First-principles data

Q: What does AFQMC on cohesion (with the RPA's size correction) give for magnesium metaborate (MgB₂O₄) (space group I4̄, no. 82)?
A: The AFQMC atomization energy per atom is 6.30 eV/atom and the fraction of the cohesive energy due to electron correlation is 28 %.

Task: estimate the AFQMC on cohesion (with the RPA's size correction) result for SrCaZr2N2S2F2 (space group Pmm2).
Answer: AFQMC atomization energy per atom 6.04 eV/atom and fraction of the cohesive energy due to electron correlation 32 %

Task: estimate the AFQMC on cohesion (with the RPA's size correction) result for ZnGe₂MoO₈ (space group P2, no. 3).
Answer: AFQMC atomization energy per atom 4.95 eV/atom and fraction of the cohesive energy due to electron correlation 51 %

Task: estimate the AFQMC on cohesion (with the RPA's size correction) result for LiZrON (space group Cmcm, no. 63).
Answer: AFQMC atomization energy per atom 6.19 eV/atom and fraction of the cohesive energy due to electron correlation 36 %

Q: What does AFQMC on cohesion (with the RPA's size correction) give for Li₄CaSeI₄ (space group P3m1, no. 156)?
A: The AFQMC atomization energy per atom is 3.24 eV/atom and the fraction of the cohesive energy due to electron correlation is 28 %.

Q: What does AFQMC on cohesion (with the RPA's size correction) give for ScInS2 (space group P63/mmc)?
A: The AFQMC atomization energy per atom is 4.67 eV/atom and the fraction of the cohesive energy due to electron correlation is 39 %.

Q: What does AFQMC on cohesion (with the RPA's size correction) give for MgBe(SeO4)2 (space group P-4)?
A: The AFQMC atomization energy per atom is 4.19 eV/atom and the fraction of the cohesive energy due to electron correlation is 48 %.

Q: What does AFQMC on cohesion (with the RPA's size correction) give for Zn4O2NF (space group I-4)?
A: The AFQMC atomization energy per atom is 3.42 eV/atom and the fraction of the cohesive energy due to electron correlation is 43 %.

Task: estimate the AFQMC on cohesion (with the RPA's size correction) result for Ag₃(HSeO₄)(SeO₄) (space group P1, no. 1).
Answer: AFQMC atomization energy per atom 3.34 eV/atom and fraction of the cohesive energy due to electron correlation 60 %

Task: estimate the AFQMC on cohesion (with the RPA's size correction) result for Rb2Se2O7 (space group P1).
Answer: AFQMC atomization energy per atom 3.60 eV/atom and fraction of the cohesive energy due to electron correlation 59 %

Q: What does AFQMC on cohesion (with the RPA's size correction) give for NaLi₅S₃ (space group Imm2, no. 44)?
A: The AFQMC atomization energy per atom is 3.51 eV/atom and the fraction of the cohesive energy due to electron correlation is 30 %.

Task: estimate the AFQMC on cohesion (with the RPA's size correction) result for LiSc2O2N (space group P-3m1).
Answer: AFQMC atomization energy per atom 6.14 eV/atom and fraction of the cohesive energy due to electron correlation 34 %

Task: estimate the AFQMC on cohesion (with the RPA's size correction) result for CaSiN2 (space group Cmce).
Answer: AFQMC atomization energy per atom 5.41 eV/atom and fraction of the cohesive energy due to electron correlation 39 %

Q: What does AFQMC on cohesion (with the RPA's size correction) give for AgGeBr₃ (space group P1, no. 1)?
A: The AFQMC atomization energy per atom is 2.76 eV/atom and the fraction of the cohesive energy due to electron correlation is 47 %.

Task: estimate the AFQMC on cohesion (with the RPA's size correction) result for B5C2 (space group P21/c).
Answer: AFQMC atomization energy per atom 6.55 eV/atom and fraction of the cohesive energy due to electron correlation 27 %

Task: estimate the AFQMC on cohesion (with the RPA's size correction) result for cubic gallium arsenide.
Answer: AFQMC atomization energy per atom 3.39 eV/atom and fraction of the cohesive energy due to electron correlation 49 %
In the lab, it shows a cohesive energy of 3.26 eV per atom (printed per chemical bond, four bonds per atom pair).

Task: estimate the AFQMC on cohesion (with the RPA's size correction) result for CaCd₂Cl₆ (space group P3̄1m, no. 162).
Answer: AFQMC atomization energy per atom 3.18 eV/atom and fraction of the cohesive energy due to electron correlation 26 %

Task: estimate the AFQMC on cohesion (with the RPA's size correction) result for chalcopyrite silver aluminum telluride.
Answer: AFQMC atomization energy per atom 3.26 eV/atom and fraction of the cohesive energy due to electron correlation 45 %

Task: estimate the AFQMC on cohesion (with the RPA's size correction) result for HgMoSe₂ (space group P6̄m2, no. 187).
Answer: AFQMC atomization energy per atom 3.73 eV/atom and fraction of the cohesive energy due to electron correlation 90 %

Task: estimate the AFQMC on cohesion (with the RPA's size correction) result for beryllium phosphide (Be₃P₂) (space group P6₃/mmc, no. 194).
Answer: AFQMC atomization energy per atom 3.70 eV/atom and fraction of the cohesive energy due to electron correlation 35 %

Q: What does AFQMC on cohesion (with the RPA's size correction) give for K3HSe2O8 (space group C2/m)?
A: The AFQMC atomization energy per atom is 3.71 eV/atom and the fraction of the cohesive energy due to electron correlation is 52 %.

Task: estimate the AFQMC on cohesion (with the RPA's size correction) result for alpha-tin monosulfide.
Answer: AFQMC atomization energy per atom 3.77 eV/atom and fraction of the cohesive energy due to electron correlation 54 %
Experimentally, SnS (Pnma) has a cohesive energy of 682 kJ/mol (heats of formation).

Task: estimate the AFQMC on cohesion (with the RPA's size correction) result for silver zinc tin sulfide (Ag₂ZnSnS₄) (space group I4̄2m, no. 121).
Answer: AFQMC atomization energy per atom 3.32 eV/atom and fraction of the cohesive energy due to electron correlation 46 %

Task: estimate the AFQMC on cohesion (with the RPA's size correction) result for MgScNH₂ (space group P3m1, no. 156).
Answer: AFQMC atomization energy per atom 3.90 eV/atom and fraction of the cohesive energy due to electron correlation 36 %

Q: What does AFQMC on cohesion (with the RPA's size correction) give for NaLiS (space group P6̄2m, no. 189)?
A: The AFQMC atomization energy per atom is 3.31 eV/atom and the fraction of the cohesive energy due to electron correlation is 32 %.

Task: estimate the AFQMC on cohesion (with the RPA's size correction) result for glaserite-type K₁.₅Na₀.₅SeO₄ (space group P3̄m1, no. 164).
Answer: AFQMC atomization energy per atom 3.79 eV/atom and fraction of the cohesive energy due to electron correlation 51 %

Q: What does AFQMC on cohesion (with the RPA's size correction) give for NaLiHgO2 (space group P4/nmm)?
A: The AFQMC atomization energy per atom is 3.02 eV/atom and the fraction of the cohesive energy due to electron correlation is 49 %.

Task: estimate the AFQMC on cohesion (with the RPA's size correction) result for MoB2O6 (space group P1).
Answer: AFQMC atomization energy per atom 6.09 eV/atom and fraction of the cohesive energy due to electron correlation 40 %

Task: estimate the AFQMC on cohesion (with the RPA's size correction) result for Ca2SbN3 (space group C2/m).
Answer: AFQMC atomization energy per atom 4.10 eV/atom and fraction of the cohesive energy due to electron correlation 59 %